Simulation summary

According to r2SCAN ΔSCF on r2SCAN+rVV10 geometries, a surface Zn atom (bonded to 3 O, and to F of the adsorbate; 1.5 Å below the adsorbate-free surface's top heavy atom) beside intact adsorbed BF3 on hydroxylated wurtzite ZnO(0001) surface with 5.6 OH per nm² in bridge sites (at a coverage of 0.92/nm²) (remark: its lab check passed, but had no case like this; the slab has an unscreened polarization field; the slab's own field lowers the top's lines by roughly 0.2 eV against the substrate's; a bond of the surface opens) has an EB(Zn 2p3/2) − EB(substrate Zn 2p3/2) of 0.38 eV and an initial-state component of the Zn 2p3/2 binding energy shift with respect to the substrate line of 0.12 eV.